Crystal  Space group  System  Theory  Remark  Result
amorphous In-Ga oxide (In:Ga = 2:1)  -  In atom (bonded to 6 O; 3.63 Å from the defect) at interstitial H (charge -1; as H on metal; nearest metals In at 1.9 Å, In at 1.9 Å, In at 2.8 Å, In at 3.0 Å and In at 3.3 Å)  r²SCAN  not checked against measurements; a learned potential made the glass; usually not the lowest form at this charge; includes a lasting rearrangement of the glass; without the cell's charged background, about 0.2 eV higher per unit of positive charge; with the core hole its sign may differ  In 1s BE shift (initial state only) vs. mean In BE of the defect-free film 0.51 eV; initial-state ΔBE(In 1s) vs. the same atom without the defect 0.01 eV
P21/c Hf0.5Zr0.5O2 with 12.5% of the cations replaced by Y and 6.25% by W  -  σ = 0, single SQS configuration, Hf13Zr13Y4W2O64  LDA  -  mean static dielectric constant at fixed strain 19.4; smallest principal static relative permittivity, strain-clamped 15.6; intermediate principal static dielectric constant (strain-clamped) 20.3; largest principal low-frequency dielectric constant, clamped (fixed strain) 22.3
Kr–Ru pair (neutral atoms, isolated)  -  lowest electronic state found, unrestricted calculation  scalar-relativistic r2SCAN  -  spin-squared expectation value ⟨S²⟩ at 0.3 Å 1.00; spin-squared expectation value ⟨S²⟩ at 0.4 Å 2.00; spin-squared expectation value ⟨S²⟩ at 0.45 Å 0.00; spin-squared expectation value ⟨S²⟩ at 0.5 Å 0.00; spin-squared expectation value ⟨S²⟩ at 0.6 Å 0.00; spin-squared expectation value ⟨S²⟩ at 0.7 Å 0.00
single-silanol-terminated (101) surface of α-cristobalite SiO2 with a hydroxyl density of 4.9 nm⁻²  -  etch step (*O)3SiH + HF(g) + H2O(g) → (*O)3SiF + H2(g) + H2O(g) (HF replacing H, with H2O as the proton's relay), supercell cross-section 1.63 nm²  HSE06-D3(BJ)//r2SCAN+rVV10 with a ωB97M-V cluster correction  r2SCAN+rVV10 missed its lab check on barriers  activation energy from the adsorbed state 1.42 eV; transition state energy ETS referenced to the free reactants 0.18 eV; activation energy of the reverse reaction starting from the adsorbed products 2.31 eV
NiAl  Pm-3m  interstitial Al  PBEsol + transition-state theory with r2SCAN vibrations  the same calculation in r2SCAN missed its lab check on diffusion in compounds; its lowest form is Al on Ni's site plus Ni interstitial; a lower path may exist  log10(D_defect / cm² s⁻¹) at 300 °C -5.0
Cl2 adsorbed on β-Si3N4(0001) with 6.0 NH2 and 6.0 NH per nm²  -  coverage 0.67 per nm², intact  r2SCAN+rVV10  -  shortest Cl-N bond length between adsorbate and surface 2.21 Å; d_min(H···Cl) for N-H···Cl hydrogen bonds donated by the surface 2.42 Å; largest change in Cl-Cl bond length on adsorption 0.215 Å
hydroxylated α-Al2O3(0001), with 15.3 bridging OH per nm²  -  surface O atom (bonded to 2 H and 2 Al; donating an H bond to I, donating 2 H bonds to O; level with the adsorbate-free surface's top heavy atom) beside reacted HI (split into I (with no bond to the surface) and H (on O)), coverage 0.73 per nm²  r2SCAN on r2SCAN+rVV10 geometries  other products may be lower  initial-state Bader charge of O (no core hole) -1.48 e; Bader charge on core-ionised O, counting the hole's positive charge -0.96 e
H-covered 4H-SiC(000-1) with bilayer steps, apart from the reacting sites  -  reaction H(g) + Cl* → HCl(g) (abstraction by a radical) at a surface Si atom at a step's edge, next to an H-covered Si atom, in-plane cell area 2.62 nm²  transition-state theory on RPBE//r2SCAN+rVV10  r2SCAN+rVV10 missed its lab check on barriers  log10 of the number of barrier crossings per second per free site from the gas at 1 Torr, 1100 °C 4.2; log10 of the number of barrier crossings per second per free site from the gas at 1 Torr, 1350 °C 4.4; log10 of the number of barrier crossings per second per free site from the gas at 1 Torr, 1600 °C 4.6
clean W(100) surface  -  one impact of a neutral 15 eV He atom, projectile launched perpendicular to the surface, aimed to miss top-layer tungsten by 0.53 Å and tungsten 1.5 Å deep by 1.73 Å, 0 K substrate, depths taken from the highest host atom, negative above it  r2SCAN molecular dynamics  one trajectory, not a mean  potential energy gained by the system at time 72.1 fs 0.60 eV
amorphous In-Ga-Zn oxide (In:Ga:Zn = 1:1:4)  -  H atom (of a hydroxyl; nearest O at 1.009 and 1.59 Å; its O has Zn at 2.02 Å (which has 4 O), In at 2.10 Å (4 O), Zn at 2.34 Å (5 O)) at interstitial H (charge -1; as a hydroxyl; nearest metals In at 2.5 Å, Zn at 2.7 Å, Zn at 2.7 Å, Zn at 2.7 Å and Zn at 2.7 Å)  LAK on r2SCAN geometries  such values missed their lab check, which had only other elements; a learned potential made the glass; metals trap two of the electrons, and in HSE06 such forms are almost never as stable as charge +1; includes a lasting rearrangement of the glass  ²H NMR quadrupolar coupling parameter C_Q 0.171 MHz; EFG asymmetry parameter η 0.09
clean Ru(0001) surface  -  reaction Ru(tmm)(CO)3 → Ru(tmm)(CO)2* + CO* (Ru(tmm)(CO)3 = tricarbonyl(trimethylenemethane)ruthenium) at a full inhibitor layer of pyridine (bound by pyridine → pyridine*; 2.5 per nm²), in-plane cell area 1.57 nm², pressure of the gas 10 Pa  transition-state theory on rev-vdW-DF2//r2SCAN+rVV10  not checked against measurements; from a constrained structure, not a true saddle; the inhibitors move aside, over an unknown barrier; the top may be a constrained point on the way into the layer; with estimated vibrations  log10 of the net rate per site in s⁻¹ at 150 °C, ignoring competing reactions -14.6; log10 of the net rate per site in s⁻¹ at 250 °C, ignoring competing reactions -12.1; log10 of the net rate per site in s⁻¹ at 350 °C, ignoring competing reactions -10.4
O-vacancy defect in a-In-Ga-Zn-O of metal composition In:Ga:Zn = 5:1:3 (atomic)  -  structure 2, 168 atoms per cell  HSE06 (relaxed in HSE06)  a learned potential made the glass; not checked against measurements; the highest saddle's energy is only estimated; corrected for the glass's own relaxation  long-range migration barrier from the lowest-energy site, charge state +2 1.29 eV
Mo(NMe2)4 adsorbed on TiN(111), with a full layer of O in the places of the next N, and H on one O in three  -  coverage 1.08 per nm², reacted: MoC8H27N4 (with H3 from the surface, on O)  r2SCAN+rVV10  not checked against measurements; an idealized termination; other products may be lower  ΔE_ads, reactive, from the gas phase (exothermic < 0) -2.19 eV
the aqueous cleavage of the Si-N bond of Si(NH2)2(OH)-NHSiH3 (a cluster model of silicon nitride) by H3PO4 with H3O⁺  -  3 further explicit waters, etchant at 1 mol/L, its parts already together, associative path  PBE0-D3(BJ)/SMD//B3LYP-D4  this method missed its lab check  Gibbs free energy of association of the separated reactants into the reactant complex at 25 °C -44.2 kJ/mol; ΔG of TS1 for Si-O bond formation at 25 °C with respect to the separate reactants -36.0 kJ/mol; relative free energy ΔG of the adduct IM1 at 25 °C (separated reactants taken as zero) -101.1 kJ/mol; G_rel of the 2nd TS (H transfer, 25 °C, reference: reactants at infinite separation) -59.7 kJ/mol; free energy of intermediate 2 (an adduct) with respect to the isolated reactants at 25 °C -74.3 kJ/mol; Gibbs free energy of TS3 (H transfer) relative to the separated reactants at 25 °C -63.7 kJ/mol
am-InGaZnO4  -  Zn atom (bonded to 4 O; 3.13 Å from the defect) at an O vacancy (charge +2; the missing O was bonded to 2 In and 1 Zn; nearest metals Zn at 2.0 Å, In at 2.1 Å, In at 2.3 Å, Zn at 2.7 Å and Zn at 3.1 Å)  LAK on r2SCAN geometries  such values missed their lab check; a learned potential made the glass  ⁶⁷Zn quadrupole coupling C_Q (eQV_zz/h) -35.8 MHz
otherwise hydrogen-covered germanium (110) face  -  band of the bend of GeH bonded to three Ge (4 modes per cell) at the reacting site before the step GeH3* → GeH* + H2(g) (at two bonded surface atoms (Ge-GeH3 and Ge-H)), supercell cross-section 1.4 nm²  r2SCAN+rVV10  not checked against measurements; this method's intensities are noisy on Si and Ge, and weak ones by twofold or more  infrared intensity I⊥ (per cell, field perpendicular to the surface plane) 2.9 km/mol